Mg3Sr2BaO6 (C2) by HLE16 => average electron effective mass 0.50 m₀